Calculated properties

Task: estimate the ωB97X-D3(BJ) result for gaseous SnCl3(dmae)⁺ (doublet, rearranged, cation of: trichloro(2-dimethylaminoethoxo)tin).
Answer: Hirshfeld charge on Sn 0.64 e, least positive Hirshfeld charge at a single Cl center -0.14 e, highest Hirshfeld charge on any Cl atom -0.09 e, Sn Hirshfeld spin population 0.00 and Hirshfeld spin population ρ_spin of each Cl 0.00

Task: estimate the transition-state theory on rev-vdW-DF2//r2SCAN+rVV10 result for the reaction MoO2Cl2 → MoO2Cl* + Cl* at a full inhibitor layer of 1,2,4-triazole (bound by triazole → C2H3N3*; 2.6 per nm²) on bare Mo(110) (1.54 nm² cell, gas at 10 Pa) (remark: not checked against measurements; with estimated vibrations).
Answer: Arrhenius Ea of the reaction from the adsorbed state at 400 °C 1.35 eV, log10 k_fwd (k_fwd in s⁻¹, adsorbed reactant) at 400 °C 3.1, log kb (base 10, backward reaction, s⁻¹) at 400 °C 1.7 and log10 of forward reaction events per site per second at 400 °C, disregarding the reverse reaction 3.1

Task: estimate the r2SCAN+rVV10 result for the reaction Ru(PhEt)(Et-chd) → Ru(PhEt)* + Et-chd* (Ru(PhEt)(Et-chd) = (1-ethyl-1,4-cyclohexadiene)(ethylbenzene)ruthenium) at a full inhibitor layer of aniline (bound by aniline → C6H6N* + ½ H2; 1.9 per nm²), less one molecule per cell, on bare (0001) face of ruthenium (1.57 nm² cell) (remark: not checked against measurements).
Answer: ΔEr for forming the adsorbed products from the non-interacting reactants -2.78 eV

Q: What does transition-state theory on rev-vdW-DF2//r2SCAN+rVV10 give for the reaction O-H* + MoCp2H2 → O-MoH2(C5H5)* + CpH (MoCp2H2 = bis(cyclopentadienyl)dihydridomolybdenum) at a full inhibitor layer of bis(dimethylamino)dimethylsilane (bound by SiMe2(NMe2)2 + H* → SiC4H12N* + C2H7N; 1.8 per nm²), less one molecule per cell, on amorphous Al2O3 with 7.2 OH per nm² (1.11 nm² cell, gas at 10 Pa) (remark: not checked against measurements; one patch of a glass that a learned potential made; the slab has a lower form; with estimated vibrations)?
A: The log10 of the site-normalized net reaction rate in s⁻¹ at 150 °C, with competing channels neglected is -11.7, the log10 of the site-normalized net reaction rate in s⁻¹ at 250 °C, with competing channels neglected is -9.8 and the log10 of the site-normalized net reaction rate in s⁻¹ at 350 °C, with competing channels neglected is -8.5.

Q: What does PBEsol ΔSCF on HSE06 geometries give for the mean line of the regular O atoms inside the amorphous InGaZn4O7 in a stack of a-Al2O3-coated a-InGaZn4O7 (remark: one small model of the interface)?
A: The O 1s binding energy relative to the valence band maximum of amorphous InGaZn4O7, calibrated to one measured peak is 529.07 eV.

Q: What does r2SCAN+rVV10 give for the reaction CH3* + H* → CH4(g) (recombinative desorption) at the two atoms of one dimer (Si-CH3 and Ge-H) on otherwise Cl-passivated Si(001)-(2 × 1) surface (2.36 nm² cell) (remark: its k-points omit Γ, so the gap may be too wide; the surface rearranged as it relaxed)?
A: The vacuum-referenced highest occupied level of the unreacted slab is -6.21 eV and the slab LUMO energy relative to vacuum before the reaction step is -4.36 eV.

Q: What does ωB97M-V/SMD//B3LYP-D4 give for the H3PO4-mediated hydrolysis of the Si–Cl bond on halogen-etched silicon in aqueous media (cluster model: Si(SiH3)3–Cl) (3 further explicit waters, etchant at 1 mol/L, associative path) (remark: this method missed its lab check)?
A: The gas-phase electronic term ΔE‡_gas of the Gibbs energy of activation at 25 °C is -3.3 kJ mol⁻¹, the continuum solvation contribution to the Gibbs energy of activation at 25 °C is -25.7 kJ mol⁻¹, the ZPE correction to the activation free energy at 25 °C is 8.7 kJ mol⁻¹, the thermal enthalpy correction to ΔG‡ (excluding ZPE) at 25 °C is 0.7 kJ mol⁻¹ and the entropic component of the activation free energy (−TΔS, 25 °C) is 55.4 kJ mol⁻¹.

Q: What does transition-state theory on CCSD(T)//PBE0-D3(BJ) give for the gas-phase reaction Si3H8 + H2O → SiH(SiH3)2(OH) + H2 (remark: not checked against measurements; the barrier from the reactants' complex may be much higher)?
A: The base-10 logarithm of the per-molecule reaction rate in s⁻¹ at 200 °C and p(co-reactant) = 100 Pa is -15.0, the base-10 logarithm of the per-molecule reaction rate in s⁻¹ at 300 °C and p(co-reactant) = 100 Pa is -11.9 and the base-10 logarithm of the per-molecule reaction rate in s⁻¹ at 400 °C and p(co-reactant) = 100 Pa is -9.7.

Task: estimate the HSE06 result for a regular N atom near the interface of nitrided SiO2 on the polar faces of 4H-SiC (1.1 Å into the amorphous SiO2 from interface 1, the Si face, (0001), of 4H-SiC against nitrided SiO2, total charge +1, reaction: H in a bond of the channel → H on the interface's N) (remark: one path at one site in one model; not checked against measurements).
Answer: forward activation energy 0.44 eV

Task: estimate the rev-vdW-DF2 on r2SCAN+rVV10 geometries result for one Ga atom on free-standing monolayer 1T-HfS2 with two S vacancies, one in each face and as close as they can be (remark: the same calculation in r2SCAN+rVV10 missed its lab check; may not be converged).
Answer: ETS − E_free atom for penetration through the sheet -1.70 eV and energy relative to an adatom on the pristine sheet at the transition state for passing through 0.60 eV

Q: What does r2SCAN+rVV10 give for butanal adsorbed on β-Si3N4(0001) with 6.0 × 10¹⁴ cm⁻² OH and 6.0 × 10¹⁴ cm⁻² NH (1.50 nm² cell) (remark: the slab has a lower form)?
A: The shortest oxygen–hydrogen distance, from the molecule to the surface is 1.79 Å and the adsorbate net charge from Bader analysis is 0.05 e.

Q: What does r2SCAN+rVV10 give for the band of the umbrella of CH3 bonded to Al and Si (mixed with the umbrella of CH3 bonded to Si; one mode per cell) at the reacting site after the step SiMe3(NMe2) → SiMe3* + NMe2* on bare AlN(10-10) (0.9 nm² cell) (remark: not checked against measurements; the product may have lower forms)?
A: The integrated IR absorption intensity per cell, polarised along the surface normal is 22 km/mol.

Q: What does HSE06 on r2SCAN geometries give for an O atom (bonded to 2 Ga and 1 Zn; 3.23 Å from the defect) at interstitial H (charge +1; as a hydroxyl; nearest metals Ga at 2.5 Å, Zn at 2.6 Å, Zn at 2.6 Å, Ga at 2.7 Å and In at 2.7 Å) in amorphous In-Ga-Zn oxide (In:Ga:Zn = 1:1:2) (remark: such values missed their lab check; a learned potential made the glass)?
A: The ¹⁷O NMR quadrupolar coupling parameter C_Q is 4.97 MHz.

Task: estimate the LAK + Boltzmann transport with a constant mean free path result for ScRh3Si7 in R-3c (r2SCAN structure) (remark: the same calculation in r2SCAN missed its lab check; the mean Hall coefficient's sign depends on the scattering that is assumed; so anisotropic that a polycrystal's value can lie far from the mean).
Answer: normal Hall coefficient at 295 K (low field along a, negative for n-type conduction) -17.7 ×10⁻¹⁰ m³/C, initial slope dρ_H/dB of the ordinary Hall resistivity at 295 K for B ∥ c (negative if electron-like) -21.2 ×10⁻¹⁰ m³/C and directionally averaged low-field Hall coefficient R0 at T = 295 K -18.9 ×10⁻¹⁰ m³/C

Q: What does r2SCAN-D4//PBE0-D3(BJ) give for the gas-phase reaction ZnH(OtBu) → Zn + tBuOH (remark: not checked against measurements)?
A: The ΔrH(298 K) is 48.4 kJ mol⁻¹.

Task: estimate the RPBE//r2SCAN+rVV10 result for the removal of one surface atom as CuI2(g) on copper (100) surface, bare before adsorption, with 3.9 × 10¹⁴ I atoms/cm² adsorbed (1.01 nm² cell) (remark: not checked against measurements; an upper bound).
Answer: energy of removal at the most favourable site found, using surface ligands where any are needed 3.38 eV

Q: What does r2SCAN on HSE06 geometries give for O-site N neighboring O-site N in β-Ga2O3 in C2/m (charge +1, spin 1/2, on the O site with 3 Ga at a mean 1.87 Å and the O site with 3 Ga at a mean 1.87 Å, about C2h symmetry, nucleus: O with 3 Ga at 1.84 to 1.95 Å, 3.18 Å from the atom with the most spin, mean of 4 alike) (remark: this charge is never the stable one)?
A: The ¹⁷O quadrupolar coupling constant CQ is 5.14 MHz and the spin density integrated over the atom's Voronoi cell is 0.017 electrons.

Q: What does LC-ωPBE-D3(BJ)/SMD//B3LYP-D4 with no outer waters give for the aqueous conversion of [Fe(C3H2O4)2(H2O)2]⁻ (octahedral, sextet, ligand bound by 4 carboxyl O) to [Fe(C3H2O4)2(H2O)]⁻ (trigonal bipyramidal, sextet, ligand bound by 4 carboxyl O) (balanced by liquid water; ligand, in any protonation state: malonate) (remark: not checked against measurements)?
A: The standard Gibbs energy difference (products − reactants) at 25 °C is 11.9 kJ mol⁻¹.

Q: What does a collision-limit estimate on CCSD(T)//PBE0-D3(BJ) with Lindemann falloff give for the gas-phase reaction NbCl3 → NbCl2 + Cl (remark: not checked against measurements)?
A: The upper-limit log10 k (k in s⁻¹) at 300 °C with 100 Pa of N2 as bath gas is -23.3.

Q: What does r2SCAN+rVV10//rev-vdW-DF2 give for dissociation of adsorbed CO2 into CO* and O* on Si-terminated TaSi2(10-12) (remark: not checked against measurements; the surface itself rearranges)?
A: The reaction energy for separately adsorbed reactants and products is -1.47 eV.

Q: What does HSE06-D3(BJ)//r2SCAN+rVV10 give for a neutral B atom on Ge's site in clean strained-Ge (001) surface (2×1, −3.0% in-plane strain) (1.20 nm² cell) (remark: r2SCAN+rVV10 missed its lab check)?
A: The energy of the atom in the outermost layer relative to the ninth layer is 0.63 eV, the ΔE(9→2), negative when favorable is 0.32 eV, the E_seg, 9th → 3rd layer, between dimer rows (negative if favorable) is 0.26 eV, the E(layer 3, under a dimer row) − E(layer 9) is 0.06 eV, the layer-9-to-layer-4 segregation energy, inter-row position, negative values favour segregation is 0.19 eV and the E(layer 4, under a dimer row) − E(layer 9) is -0.19 eV.

Task: estimate the r2SCAN result for an O atom (bonded to 1 In, 1 Ga and 1 Zn; to 1 In, 2 Ga and 1 Zn without the defect; 3.22 Å from the defect) at interstitial H (charge -1; as a hydroxyl; nearest metals Zn at 2.2 Å, Zn at 2.3 Å, Ga at 2.4 Å, In at 2.7 Å and In at 3.0 Å) in am-InGaZnO4 (remark: not checked against measurements; a learned potential made the glass; it may ionize in a larger cell; metals trap two of the electrons, and in HSE06 such forms are almost never as stable as charge +1; includes a lasting rearrangement of the glass; without the cell's charged background, about 0.2 eV higher per unit of positive charge; with the core hole its sign may differ).
Answer: O 1s BE shift (initial state only) vs. mean O BE of the defect-free film -0.40 eV and initial-state O 1s core-level binding energy shift relative to the same atom in the defect-free structure -0.15 eV

Q: What does transition-state theory on rev-vdW-DF2//r2SCAN+rVV10 give for the etch step HCl(g) → Cl (on 1 Ir) + H (on 1 Ir) (HCl breaking its H-Cl bond) on Ir(111) at zero adsorbate coverage (1.02 nm² cell) (remark: not checked against measurements)?
A: The common logarithm of the reaction frequency per free site in s⁻¹ at 600 °C, gas supplied at 1 Torr is 4.5.

Q: What does ωB97M-V//ωB97X-D3(BJ) give for the gas-phase dissociative ionization e⁻ + ZnF(acac) → ZnF + acac⁺ (rearranged) + 2 e⁻ (acac: acetylacetonato) (remark: not checked against measurements)?
A: The thermochemical reaction threshold ΔE(0 K) is 12.35 eV.

Q: What does LC-ωPBE-D3(BJ)/SMD//B3LYP-D4 with no outer waters and a literature proton hydration energy give for the aqueous-phase deprotonation step [Sb(OH)5(H2O)] → [Sb(OH)6]⁻ + H⁺ (remark: the same calculation in ωB97M-V/SMD missed its lab check; the method's mean absolute error on like measurements is 4.1 log units)?
A: The −log Ka at 25 °C is 2.2.

Q: What does ωB97M-V/SMD//B3LYP-D4 give for the reaction of SiH3-OH with H3PO4 in water that breaks the Si-O bond (3 further explicit waters, etchant at 1 mol/L, associative path) (remark: this method missed its lab check; no saddle was found, so a constrained structure stands in for it)?
A: The ΔE(TS2, Si–O cleavage) relative to separated reactants is -16.7 kJ mol⁻¹.

Q: What does rev-vdW-DF2 give for solid Zn(C14H28N3OS)2 (C14H28N3OS has SMILES CC(C)N(C(=O)N=C([S-])N(C(C)C)C(C)C)C(C)C) (molecular crystal, space group P21, 2 formula units per primitive cell) (remark: this method missed its lab check on differences between like compounds; probably too high, as the crystal has no thermal expansion or disorder; a very soft mode may overstate the entropy and pressure)?
A: The Δ_subS at 298 K and 1 bar is 296 J/(mol K).

Q: What does r2SCAN ΔSCF on r2SCAN+rVV10 geometries give for a Ti atom (bonded to 4 Br) of gaseous titanium tetrabromide (TiBr4) (isolated molecule) (remark: less sure for a transition metal in a compound)?
A: The Ti 2p3/2 chemical shift referenced to the titanium atom bonded to 4 Cl in the free TiCl4 molecule is -0.81 eV, the initial-state term of ΔEB(Ti 2p3/2) relative to Ti attached to 4 Cl in TiCl4 gas is -0.32 eV and the final-state component ΔE_final of the Ti 2p3/2 shift from Ti bonded to 4 Cl in TiCl4 gas is -0.49 eV.

Task: estimate the transition-state theory on ωB97M-V//r2SCAN+rVV10 result for tetrakis(dimethylamido)hafnium adsorbed on a full inhibitor layer of trichloro(propyl)silane (bound by Si(nPr)Cl3 + H* → SiC3H7Cl2* + HCl; 2.5 per nm²), less one molecule per cell, on non-crystalline HfO2 with 6.7 surface OH groups per square nanometer (1.19 nm² cell) (remark: not checked against measurements; one patch of a glass that a learned potential made; with estimated vibrations).
Answer: Ea(molecular desorption, 250 °C) in the Arrhenius rate law 1.00 eV, 150 °C rate constant for desorption as the intact molecule, as log10(k/s⁻¹) 7.1, 250 °C rate constant for desorption as the intact molecule, as log10(k/s⁻¹) 9.4 and 350 °C rate constant for desorption as the intact molecule, as log10(k/s⁻¹) 11.0

Q: What does scalar-relativistic r2SCAN give for the helium–hafnium neutral-atom pair in isolation (lowest electronic state found)?
A: The highest occupied molecular orbital energy at a separation of 0.1 Å is -4.08 eV, the highest occupied molecular orbital energy at a separation of 0.125 Å is -4.05 eV, the highest occupied molecular orbital energy at a separation of 0.15 Å is -3.99 eV, the highest occupied molecular orbital energy at a separation of 0.2 Å is -3.86 eV, the highest occupied molecular orbital energy at a separation of 0.25 Å is -4.60 eV and the highest occupied molecular orbital energy at a separation of 0.3 Å is -4.42 eV.

Task: estimate the PBEsol on HSE06 geometries result for Si-site Au in α-quartz SiO2 (charge +1, spin 1, about C1 symmetry).
Answer: summed spin population Σρ(Au) 0.39 electrons, summed spin population Σρ(O) 1.61 electrons and summed spin population Σρ(Si) -0.01 electrons

Q: What does r2SCAN + SOC + Boltzmann transport with a constant relaxation time give for YIrSi in Pnma (r2SCAN structure, axes b < a < c) (remark: the same calculation in r2SCAN missed its lab check on Hall coefficients for a constant mean free path; the mean Hall coefficient's sign depends on the scattering that is assumed)?
A: The normal Hall coefficient at 295 K (low field along a, negative for n-type conduction) is 3.55 ×10⁻¹⁰ m³/C, the weak-field ordinary Hall coefficient at 295 K with the magnetic field along the b axis is 1.94 ×10⁻¹⁰ m³/C, the initial slope dρ_H/dB of the ordinary Hall resistivity at 295 K for B ∥ c (negative if electron-like) is -2.92 ×10⁻¹⁰ m³/C and the directionally averaged low-field Hall coefficient R0 at T = 295 K is 0.855 ×10⁻¹⁰ m³/C.